{"compound": "PdTeSe", "space_group": "P21/c", "system": "(010) surface, 6.4 Å film", "method": "GGA-PBE", "density of states within about 0.2 eV of the Fermi energy [states/eV per atom]": 0.489}
{"compound": "ScAlN2", "space_group": "P3m1", "system": "(11-20) slab, slab thickness = 6.7 Å", "method": "revPBE", "remark": "doubtful: it includes the strain energy of another functional's geometry", "specific surface energy [J m⁻²]": 1.27}
{"compound": "ZrAs2", "space_group": "Pnma", "system": "(0 1 0) slab, slab thickness = 7.3 Å", "method": "DFT-LDA", "average nearest-neighbor distance [angstrom]": 2.628, "film thickness measured between the outermost atomic centers [angstrom]": 5.983, "minimum interatomic distance [angstrom]": 2.532}
{"compound": "MgCdSe2", "space_group": "P3m1", "system": "(11-20) slab, slab thickness = 8.5 Å", "method": "DFT-LDA", "remark": "doubtful: it includes the strain energy of another functional's geometry", "specific surface energy [J m⁻²]": 0.49}
{"compound": "Ti4Si3Ge", "space_group": "P2/m", "system": "neutral Ge-on-Si antisite (next to 2 Ge, 2 Si and 8 Ti), 32-atom cell", "method": "GGA-PBE", "average outward breathing displacement of the defect's nearest neighbours [angstrom]": 0.031, "largest host-atom relaxation distance [angstrom]": 0.092}
{"compound": "In2PAs", "space_group": "I-42d", "system": "(1 1 0) slab, slab thickness = 6.3 Å", "method": "MACE-MPA-0 (machine-learned potential)", "specific surface energy [J m⁻²]": 0.53}
{"compound": "Cd4SO3", "space_group": "P-43m", "method": "GGA-PBEsol", "mass per unit volume [g/cm3]": 6.152, "average nearest-neighbor distance [angstrom]": 2.239, "a-axis length [angstrom]": 5.229, "mean interatomic distance between oxygen and its 4 nearest neighbouring atoms [angstrom]": 2.208, "mean interatomic distance between sulfur and its 4 nearest neighbouring atoms [angstrom]": 2.455}
{"compound": "WSSe", "space_group": "P-3m1", "system": "sheet, 3 layers", "method": "PET-OMat-S+D3(BJ) (machine-learned potential)", "energy of cleavage [J m⁻²]": 0.57}